* OH-terminated amorphous InGaZnO4 (6.9 OH nm⁻²), surface Ga atom (bonded to 4 O, and to N of the adsorbate; 0.8 Å below the adsorbate-free surface's top heavy atom) beside intact adsorbed Ti(NMe2)4, θ = 0.86 nm⁻²: PBEsol ΔSCF on r2SCAN+rVV10 geometries (remark: its lab check passed, but had no case like this; one small patch, and a learned potential made the glass; the surface is metastable, as it has a lower form; its calibration, in a metal, may not carry over) Ga 2p3/2 binding energy (referenced to the vacuum level of the adsorbate-free surface, calibrated to one measured line) 1121.46 eV